Computed values

rutile RuO2, -1.2% biaxial strain parallel to (001) by GGA-PBEsol -> mean density of states in a window of roughly ±0.2 eV centred on EF 0.535 states/eV per atom, E_strain 4.166 meV atom⁻¹, average in-plane stress (σxx + σyy)/2 (tensile > 0) -5.295 GPa
1T-MoS2 by non-SCC DFTB+LJ (tight binding) -> mean density of states in a window of roughly ±0.2 eV centred on EF 0.393 states/eV per atom, average electron speed at the Fermi level 4.782 10⁵ m/s